Computed values

Calculations on Ni2Cu (001) (space group I41/amd) (film thickness 5.2 Å) with HISS yield a theoretical bandgap of 0.00 eV. With HISS, we obtain for IrCo (space group I41/amd) a theoretical bandgap of 0.00 eV. With r²SCAN, we obtain for MgAgZn2 (100) (space group I-4m2) (film thickness 8.2 Å) a theoretical bandgap of 0.00 eV. With vdW-DF-cx, we obtain for Rb2PdSe2 (space group Immm) a theoretical bandgap of 0.85 eV. With RS-DDH, we obtain for Te3SeO8 (space group Pm) a theoretical bandgap of 5.23 eV. Calculations on Bi4Se3SCl4 (space group Pm) with rev-vdW-DF2 yield a theoretical bandgap of 1.63 eV. Calculations on LaSbO4 (001) (space group C2/c) (film thickness 6.1 Å) with optB88-vdW yield a theoretical bandgap of 2.10 eV. With PBEsol, we obtain for Nb3Co4Ge4 (space group Immm) a theoretical bandgap of 0.00 eV.